First-principles data

Ti3WN4 (Pm-3m) by r2SCAN+DMFT at 600 K, paramagnetic -> mass enhancement by DMFT 1.11, electronic heat capacity coefficient γ by DMFT, per formula unit 10.1 mJ/(mol K²), instantaneous local moment by DMFT 1.419 μB, lasting local moment by DMFT 0.05 μB, paramagnet's gap by DMFT 0.0 eV